Simulation summary

According to r2SCAN+rVV10//rev-vdW-DF2, NH3* → NH2* + H* on Ir(111) precovered with 1.9 hfac nm⁻² (1.61 nm² cell, hfac: hexafluoroacetylacetonate) (remark: the same calculation in rev-vdW-DF2 missed its lab check on clean surfaces' barriers; the layer rearranges into a higher form than its reference, and a lower one may exist) has a reverse Ea relative to isolated adsorbed products of 1.38 eV.
At the HSE06 hybrid DFT level, Ag on Y's site in rhombohedral YOF (space group R-3m) (remark: this charge state isn't settled) shows a nearest-neighbour distance dNN of Ag (neighbour: O), charge +3 of 1.95 Å and a displacement of Ag from the lattice site in charge state +3 of 0.92 Å.
According to HSE06 hybrid DFT, a Zr atom occupying an Al lattice site complexed with a Ti atom occupying an Al lattice site in wurtzite aluminum nitride (charge -1, spin 1/2, about Cs symmetry, nucleus: N with 2 Al at 1.80 Å, 1 Ti at 2.05 Å and 1 Zr at 2.09 Å, 2.09 Å from the atom with the most spin) (remark: the ground state is unsure) has a spin-up minus spin-down p occupation in the atom's PAW sphere of 0.003 electrons.
According to RPBE//r2SCAN+rVV10, diamond(111), with one H on each top C atom, after replacing 1.1 H per nm² by F (0.88 nm² cell) (remark: r2SCAN+rVV10 missed its lab check on level shifts) has a surface-modification-induced change in vacuum level relative to the electrostatic potential at the slab center of 0.31 eV.
At the r2SCAN meta-GGA level, an extra B atom in amorphous Ti35Si22N43 (in one cell, at the highest saddle of the easiest endless path, with nearby atoms Si 1.89, Si 2.00, Ti 2.08, Si 2.12 Å away, without zero-point energy) (remark: not checked against measurements; for H in metallic glasses such barriers are mostly above the measured ones; a learned potential made the glass) shows a permeation activation energy per atom, from α-rhombohedral B of 2.35 eV and an activation energy for diffusion of 2.34 eV.
At the HSE06 on r2SCAN+rVV10 geometries level, charge-compensated Cr-doped HfO2, space group Pbcn (No. 60), 12.5% cation-site doping, 3.12% of O sites vacant (stress-free, one quasi-random Hf28Cr4O62 cell) (remark: not checked against measurements) shows an energy relative to the polar orthorhombic Pca2_1 phase of -21.6 meV per formula unit.
At the PBE0-D3(BJ)/SMD//B3LYP-D4 level, HF2⁻-induced cleavage of the Si-C bond of Si(OH)3-C2H5 in water (cluster model of an as-deposited or plasma-treated low-k film) (3 further explicit waters, etchant at 1 mol/L, associative path) (remark: this method missed its lab check) shows a Gibbs free energy barrier at 25 °C (largest rise from the reactants or any preceding minimum) of 161.1 kJ/mol and a lg(k/s⁻¹) per bond from Eyring theory at 25 °C and c(etchant) = 1 mol/L of -15.4.
At the HSE06 hybrid DFT level, interstitial O near the interface of amorphous HfO2 on amorphous InGaZnO4 (1.1 Å into the amorphous InGaZnO4 from interface 1, bonded to 1 Hf + 1 O + 1 Zn at charge +2, bonded to 2 In + 1 Zn at charge -2) (remark: one site in one model; includes a wider rearrangement of the stack; the defect moves or rebonds away from this site; not converged with the cell's size; this method missed its lab check) shows an effective correlation energy U_eff at charge state +1 of -0.26 eV, an effective correlation energy U_eff at charge state 0 of -0.01 eV and an effective correlation energy U_eff at charge state -1 of 0.62 eV.